Computed values

We ran vdW-DF2 on MoCl5 adsorbed on bare Ir(111) (coverage 0.98 per nm², intact) and found that its shortest Mo(adsorbate)-Ir(surface) bond length is 2.57 Å.